[HSE06+D3] GaSBr (space group Pmn21), sheet, 2 layers: computed direct gap E_g,dir = 3.507 eV
[HSE12s] Cd6S2Se3Te(10-10) surface (space group P31m), 12.9 Å film: computed direct gap E_g,dir = 2.298 eV
[HSE06] BiF2Cl (space group Cmcm): computed direct gap E_g,dir = 4.667 eV
[r2SCAN] ZrTl2Br6, (001) surface slab, about 12 Å thick (on the ordered crystal's own axes), with I for the outermost Br: computed direct gap E_g,dir = 2.660 eV